When Hf_Nb in double perovskite Sr2AlNbO6 (site fraction 1/4) is calculated with GGA-PBEsol, the substitution energy is 0.51 eV. We ran MACE-MPA-0 (machine-learned potential) on Sb_Se (site 2 of 2) in Se2 Te4 W3 (space group P3m1) (site fraction 1/8) (remark: doubtful: it includes the strain energy of another functional's geometry) and found that its substitution energy is 1.81 eV. When Ag_Ta in TiAl3-type TaPd3 (site fraction 1/9) is calculated with SOGGA11 (remark: doubtful: it includes the strain energy of another functional's geometry), the substitution energy is 1.72 eV. When Ti substituting for Ga in ScGa2AlN4 (space group Cmmm) (1 in 8) is calculated with SevenNet-l3i5 (machine-learned potential), the substitution energy is -3.10 eV.